DFT results

crystal & space group & system & functional & result & experiment \\
\hline
trigonal Bi2 Te3 & P-3m1 & - & r²SCAN+D4 & computed VBM–CBM gap 0.91 eV & Bi2 Te3 (R-3m): band gap 0.15 eV (0 K) \\
orthorhombic Ag1 S1 Sb1 Se1 & Pnma & - & r²SCAN+D4 & shear modulus 10 GPa; modulus of elasticity in tension 28 GPa & - \\
rhombohedral Hf3 N5 Rb1 Ti1 & R3m & - & r2SCAN meta-GGA & surface area fraction of the dominant form on the equilibrium crystal shape 58 %; crystal elongation from the Wulff construction 1; sphericity (Wulff construction) 0.67; E_form (5 nm NP) -1.557 eV/atom & - \\
triclinic H1 Ru8 & P-1 & - & r2SCAN meta-GGA & crystal density 12.02 g/cm³; decomposition energy (negative if stable) 66 meV atom⁻¹; atomisation energy per atom 5.78 eV/atom; electronic DOS g(EF) 0.79 per eV per atom & - \\
KCo2Ge2 & I4/mmm & - & r2SCAN meta-GGA & shear modulus 25 GPa; modulus of elasticity in tension 49 GPa & - \\
hexagonal Ag3 As2 O6 & P6_3/mcm & (10-14) face & r2SCAN meta-GGA & surface energy σ 0.25 J/m² & - \\
monoclinic Al1 In1 O1 Te2 & Cm & - & r²SCAN+rVV10 & bulk modulus B 20 GPa & - \\
triclinic Be15 In2 Mg7 Te24 & P1 & - & HSEsol & mean atomic volume 25.8 Å3/atom & - \\
triclinic Ca6 Ga18 In1 La5 O6 S36 & P1 & - & HSEsol & computed VBM–CBM gap 2.42 eV & - \\
Ba2ThAs2Se & P-3m1 & - & r²SCAN+rVV10 & E_f -1.84 eV/atom & - \\
Nb4O9 & P4/m & - & r2SCAN meta-GGA & crystal density 4.11 g/cm³; decomposition energy (negative if stable) 140 meV atom⁻¹; atomisation energy per atom 6.65 eV/atom & - \\
rhombohedral Pd2 Sc2 Se3 & R-3m & (01-18) face & r2SCAN meta-GGA & surface energy σ 0.31 J/m² & - \\